DFT results

At the GGA-PBEsol level, CsLiTe (No. 129) shows a volume of 34.0 Å³ per atom.
At the GGA-PBEsol level, scandium monotelluride (ScTe) (No. 187) shows a formation energy of -1.16 eV per atom.
According to GGA-PBEsol, full-Heusler VFe₂Al has a formation energy of -0.46 eV per atom.
According to GGA-PBEsol, YFe2Ga2C (P4/mmm) (+1.5% biaxial strain in the (001) plane) (remark: without LO-TO splitting) has a highest zone-center phonon of 494 cm⁻¹.
According to GGA-PBEsol, In₃Al₃P₅Bi (No. 156) has a formation energy of -0.23 eV per atom.
At the r²SCAN50 level, TaMnIrAl (F-43m) shows a computed smallest direct gap of 4.032 eV.
According to GGA-PBEsol, BaMgO₂ (No. 129) (remark: doubtful: the cell is unstable against strain in DFT) has an elastic constant C11 of 98.81 GPa, an elastic constant C12 of 175.0 GPa, an elastic constant C13 of 42.75 GPa, an elastic constant C33 of 173.6 GPa and an elastic constant C44 of 39.74 GPa.
According to r2SCAN meta-GGA, RuAl₂ (No. 139) has a shear modulus (Hill average) of 137.1 GPa, a Young's modulus (Hill average) of 329.9 GPa, an elastic constant C11 of 326.1 GPa, an elastic constant C12 of 116.5 GPa, an elastic constant C13 of 119.6 GPa and an elastic constant C33 of 302.2 GPa.
According to HSE06 hybrid DFT, BaMgC2O6 (R-3) (on the lattice of SrMgC2O6) has a computed smallest direct gap of 6.397 eV.
At the GGA-PBEsol level, InGaAl3N5 (R3m) shows a computed band gap of 1.09 eV.
According to BEEF-vdW, SnSi₈C (No. 160) has a computed band gap of 0.00 eV.
According to GGA-PBEsol, Al4PAs3 (R3m) has an electron effective mass of 0.32 electron masses.
At the PBE0+SOC level, ZnPbF₆ (No. 148) shows a computed band gap of 4.97 eV.
At the DFT-LDA level, Hf₂CuGe (No. 123) shows a density of states within about 0.2 eV of the Fermi level of 0.663 states/eV per atom and a mean Fermi velocity of 3.572 10⁵ m/s.
According to r²SCAN+rVV10, Ni₂CuGa (No. 123) has a computed band gap of 0.00 eV.
According to DFT-LDA, Ge2S3Se (Pm) (+2% biaxial strain in the (100) plane, other dimensions held) (remark: doubtful: the gap is so narrow that the bands may be crossed or inverted) has a computed band gap of 0.08 eV.
At the r2SCAN meta-GGA level, In4AsN2P (Cm) shows a density of 5.938 g/cm³, a mean distance to the nearest neighbour of 2.293 Å, a lattice constant a of 14.23 Å, a lattice constant b of 3.897 Å, a lattice constant c of 6.721 Å and a β of the conventional cell of 117.1 °.
According to GGA-PBEsol, Ti₃Zn₂Si (No. 123) has an elastic constant C33 of 175.3 GPa, an elastic constant C44 of 105.3 GPa, a Poisson's ratio (Hill average) of 0.331, a longitudinal speed of sound in a polycrystal of 5.800 km/s, a transverse speed of sound in a polycrystal of 2.919 km/s and an elastic Debye temperature of 399.5 K.
At the HSE06 hybrid DFT level, Sr₄AuGa (No. 123) shows a computed band gap of 0.00 eV.
At the GGA-PBEsol level, Ta6W4CuRh (I4/mmm) shows a longitudinal speed of sound in a polycrystal of 4.547 km/s, a transverse speed of sound in a polycrystal of 2.137 km/s and an elastic Debye temperature of 283.2 K.
According to PBEsol+DMFT, MnFe2Al3 (P4/mmm) (at 8 GPa) has a largest lasting moment of a d shell in the paramagnet of 2.085 μB and a largest instantaneous moment of a d shell of 2.636 μB.
At the LAK level, ordered Mg₀.₅Zn₀.₅Ag (No. 225) shows a density of states within about 0.2 eV of the Fermi level of 0.259 states/eV per atom and a mean Fermi velocity of 13.84 10⁵ m/s.
At the GGA-PBEsol level, ZrAl2Ga (I4/mmm) shows a bulk modulus of 110 GPa.
At the r2SCAN meta-GGA level, B2 PdCu (No. 221) (at 12 GPa) (remark: without LO-TO splitting) shows a highest zone-center phonon of 243 cm⁻¹.